DFT results

Formula	Space group	Case	Theory	Result
Mo3VSe3Te5	P3m1	Cr substituting for Mo (site 2 of 3), 1 in 9	rVV10	ΔE_sub 0.71 eV
HfZr4NbN6	No. 156	neutral Zr vacancy (site 3 of 4), relative to the pure elements, supercell of 36 atoms	SevenNet-0 (machine-learned potential)	defect formation energy 2.33 eV